According to RPBE//r²SCAN+rVV10, the etch step *Zr + *OH + HF(g) + H2O(g) → *Zr-F + H2O(g) + H2O(g) (HF turning OH into H2O, with H2O as the proton's relay) on hydroxylated monoclinic ZrO2(-111) with terminal OH at 2.3, bridging OH at 2.3 and H2O at 2.3 per nm² (1.33 nm² cell) (remark: not checked against measurements; a better way to the gas may need less) has a desorption energy of both gaseous products of 0.71 eV. According to RPBE//r²SCAN+rVV10, the etch step (*O)SiF3 + HF(g) + H2O(g) → *OH + H2O(g) + SiF4(g) (HF breaking the last Si-O back bond, with H2O as the proton's relay; once the site has reacted with 2 HF) on α-cristobalite SiO2(101) with 4.9 NH2 per 100 Å² (1.63 nm² cell) (remark: not checked against measurements; a better way to the gas may need less; the surface is metastable, as it has a lower form) has a desorption energy of both gaseous products of -0.13 eV.